Simulation summary

Zr₄V₃CrAs₄ in P4/mmm, (112) facet
functional: r²SCAN
work function: 3.77 eV

Ni₃In₂O₆ in C2/m
functional: r²SCAN
energy of formation: -1.37 eV per atom